α-cristobalite SiO2(101) with 4.9 single silanols per nm², band of the O-H stretch of OH bonded to Si (one mode per cell) at the reacting site after the step In-O-H* + HfCl4 → In-O-HfCl3* + HCl (earlier: InMe3 binds at O-H and loses Me as CH4, then H2O replaces the grafted group's Me with OH, releasing CH4 (twice)), 1.6 nm² cell / PBEsol (remark: not checked against measurements; another conformer than in r2SCAN+rVV10; the product may have lower forms) / integrated IR absorption intensity per cell, polarised along the surface normal 4.9 km/mol